{"formula": "hydroxylated monoclinic HfO₂(1̄11) slab carrying 2.3 bridging and 2.3 terminal OH groups per square nanometer", "case": "band of the antisymmetric C-F stretch of CF bonded to C and two F (mixed with the skeletal bend at C bonded to C and three F; the lower in wavenumber of 2 such; one mode per cell) at the reacting site after the step OH* + CF3COOH → O2CCF3* + H2O, cell area 1.3 nm²", "xc": "GGA-PBEsol", "remark": "not checked against measurements; the product may have lower forms", "IIR per cell (E ⊥ surface) [km/mol]": 6.9}
{"formula": "bare AlN(10-10)", "case": "band of the skeletal bend at Al bonded to four N (mixed with the rock of CH3 bonded to Al and Si; symmetric Si-C stretch of CH3 bonded to Si; the higher in wavenumber of 2 such; one mode per cell) at the reacting site after the step SiMe3(NMe2) → SiMe3* + NMe2*, cell area 0.9 nm²", "xc": "rev-vdW-DF2", "remark": "not checked against measurements; the product may have lower forms; less sure, as it couples to atoms that were held", "IIR per cell (E ⊥ surface) [km/mol]": 0.1}
{"formula": "hydroxylated α-Al₂O₃(0001) (15.3 bridging OH/nm²)", "case": "band of the antisymmetric Mo-F stretch of F bonded to Mo (mixed with the skeletal bend at Al bonded to six O; one mode per cell) at the reacting site after the step O-H* + O-MoF5* → (O)2MoF4* + HF (earlier: MoF6 binds at O-H and loses F as HF), cell area 1.4 nm²", "xc": "r2SCAN+rVV10", "remark": "not checked against measurements; the product may have lower forms; less sure, as it couples to atoms that were held", "IIR per cell (E ⊥ surface) [km/mol]": 0.1}
{"formula": "clean Si(001)-2×1", "case": "band of the bend of SiH bonded to C and two Si (mixed with the skeletal bend at C bonded to four Si; antisymmetric Si-C stretch of C bonded to four Si; the lower in wavenumber of 2 such; 2 modes per cell) at the reacting site after the step SiH2Cl2(g) → SiHCl2* + H* (at the two atoms of one dimer (bare Si and bare C)), 2.4 nm² cell", "xc": "GGA-PBEsol", "remark": "not checked against measurements; the product may have lower forms; less sure, as it couples to atoms that were held; rough, from few k-points", "IR intensity per cell summed over both in-plane directions [km/mol]": 1100}
{"formula": "2×1-reconstructed (100) face of germanium with each row consisting of identically oriented OH–Ge–Ge–H dimers", "case": "band of the scissor of CH2 bonded to C and N (mixed with the antisymmetric deformation of CH3 bonded to C; antisymmetric deformation of CH3 bonded to N; 3 modes per cell) at the reacting site after the step O-H* + Hf(NEtMe)4 → O-Hf(NEtMe)3* + HNEtMe, cell area 1.3 nm²", "xc": "rev-vdW-DF2", "remark": "not checked against measurements; the product may have lower forms", "IIR per cell (E ⊥ surface) [km/mol]": 0.5}
{"formula": "amorphous SiO₂ with a surface OH density of 4.1 nm⁻²", "case": "band of the bend of OH bonded to Si (the highest in wavenumber of 3 such; one mode per cell) at the reacting site before the step O-H* + Si(nPr)(OMe)3 → O-Si(nPr)(OMe)2* + MeOH, cell area 1.5 nm²", "xc": "r2SCAN+rVV10", "remark": "not checked against measurements; one small patch, and a learned potential made the glass", "IIR per cell (E ⊥ surface) [km/mol]": 11}
{"formula": "otherwise H-covered 3C-SiC(001)-2×1", "case": "band of the bend of SiH bonded to two C and Si (the lower in wavenumber of 2 such; one mode per cell) at the reacting site after the step C2H2(g) → C2H2* (at the two atoms of one dimer (bare Si and bare Si)), cell area 1.5 nm²", "xc": "rev-vdW-DF2", "remark": "not checked against measurements; the product may have lower forms; less sure, as it couples to atoms that were held", "IIR per cell (E ⊥ surface) [km/mol]": 0.2}
{"formula": "β-Si3N4(0001) with 6.0 OH and 6.0 NH per nm²", "case": "band of the antisymmetric Si-N stretch of NH bonded to two Si (one mode per cell), 1.5 nm² cell", "xc": "rev-vdW-DF2", "remark": "not checked against measurements; less sure, as it couples to atoms that were held", "IIR per cell (E ⊥ surface) [km/mol]": 63}
{"formula": "clean (0001) surface of ruthenium", "case": "band of the C-H stretch of CH2 bonded to C and three Ru (the higher in wavenumber of 2 such; one mode per cell) at the reacting site before the step Et* + H* → C2H6 (earlier: C2H6 dissociates at a bond to H), cell area 1.0 nm²", "xc": "r2SCAN+rVV10", "remark": "not checked against measurements", "IIR per cell (E ⊥ surface) [km/mol]": 2.9}